Calculated properties

- Mg14AgAl in P4/mmm: DFT (r2SCAN) Ag 4d projected DOS at the Fermi level (states/eV per Ag atom) 0.030, Al 3p projected DOS at the Fermi level (states/eV per Al atom) 0.55
- Ti₂Ru₃Ga in P3̄m1, trigonal: DFT (r2SCAN) Ti 3d projected DOS at the Fermi level (states/eV per Ti atom) 0.42, Ru 4d projected DOS at the Fermi level (states/eV per Ru atom) 0.49, Ga 4s projected DOS at the Fermi level (states/eV per Ga atom) 0.057, Ga 4p projected DOS at the Fermi level (states/eV per Ga atom) 0.40
- Sr₂PtCu in P2₁/m, monoclinic: DFT (r2SCAN) Sr 4d projected DOS at the Fermi level (states/eV per Sr atom) 0.33, Pt 5d projected DOS at the Fermi level (states/eV per Pt atom) 0.12, Cu 3d projected DOS at the Fermi level (states/eV per Cu atom) 0.050
- Sc₂AsTe in R3̄m, rhombohedral: DFT (r2SCAN) Sc 3d projected DOS at the Fermi level (states/eV per Sc atom) 0.82, As 4s projected DOS at the Fermi level (states/eV per As atom) 0.004, As 4p projected DOS at the Fermi level (states/eV per As atom) 0.053, Te 5s projected DOS at the Fermi level (states/eV per Te atom) 0.004, Te 5p projected DOS at the Fermi level (states/eV per Te atom) 0.078
- HfMoFe₄ in F4̄3m, cubic: DFT (r2SCAN) Hf 5d projected DOS at the Fermi level (states/eV per Hf atom) 0.56, Mo 4d projected DOS at the Fermi level (states/eV per Mo atom) 1.71, Fe 3d projected DOS at the Fermi level (states/eV per Fe atom) 0.52
- BaNi4Sb12 in Im-3: DFT (r2SCAN) Ba 5d projected DOS at the Fermi level (states/eV per Ba atom) 0.41, Ni 3d projected DOS at the Fermi level (states/eV per Ni atom) 0.89, Sb 5s projected DOS at the Fermi level (states/eV per Sb atom) 0.11, Sb 5p projected DOS at the Fermi level (states/eV per Sb atom) 0.46
- SrNiPtSi₂ in I4̄m2, tetragonal: DFT (r2SCAN) Sr 4d projected DOS at the Fermi level (states/eV per Sr atom) 0.43, Ni 3d projected DOS at the Fermi level (states/eV per Ni atom) 0.76, Pt 5d projected DOS at the Fermi level (states/eV per Pt atom) 0.41, Si 3p projected DOS at the Fermi level (states/eV per Si atom) 0.42
- Sr₄AlSn₈ in Pmm2, orthorhombic: DFT (r2SCAN) Sr 4d projected DOS at the Fermi level (states/eV per Sr atom) 0.40, Al 3p projected DOS at the Fermi level (states/eV per Al atom) 0.14, Sn 5s projected DOS at the Fermi level (states/eV per Sn atom) 0.038, Sn 5p projected DOS at the Fermi level (states/eV per Sn atom) 0.49
- LaMgSn in P63/mmc: DFT (r2SCAN) La 5d projected DOS at the Fermi level (states/eV per La atom) 0.39, La 4f projected DOS at the Fermi level (states/eV per La atom) 0.046, Sn 5s projected DOS at the Fermi level (states/eV per Sn atom) 0.006, Sn 5p projected DOS at the Fermi level (states/eV per Sn atom) 0.12
- Ca₄InGeN₂ in Amm2, orthorhombic: DFT (r2SCAN) Ca 3d projected DOS at the Fermi level (states/eV per Ca atom) 0.086, In 5s projected DOS at the Fermi level (states/eV per In atom) 0.065, In 5p projected DOS at the Fermi level (states/eV per In atom) 0.34, Ge 4s projected DOS at the Fermi level (states/eV per Ge atom) 0.028, Ge 4p projected DOS at the Fermi level (states/eV per Ge atom) 0.60, N 2p projected DOS at the Fermi level (states/eV per N atom) 0.13
- BaSr₃Pd₂O₄F₄ in P4mm, tetragonal: DFT (r2SCAN) Ba 5d projected DOS at the Fermi level (states/eV per Ba atom) 0.012, Sr 4d projected DOS at the Fermi level (states/eV per Sr atom) 0.025, Pd 4d projected DOS at the Fermi level (states/eV per Pd atom) 0.80, O 2p projected DOS at the Fermi level (states/eV per O atom) 0.33, F 2p projected DOS at the Fermi level (states/eV per F atom) 0.003
- Gd₅Sn₄ in Pnma, orthorhombic: DFT (r2SCAN) Gd 5d projected DOS at the Fermi level (states/eV per Gd atom) 0.53, Gd 4f projected DOS at the Fermi level (states/eV per Gd atom) 0.001, Sn 5s projected DOS at the Fermi level (states/eV per Sn atom) 0.006, Sn 5p projected DOS at the Fermi level (states/eV per Sn atom) 0.084